Computed values

rutile WO2, (0 0 1) face, 6.7 Å thick film | PBEsol | density of states within about 0.2 eV of the Fermi level 0.162 states/eV per atom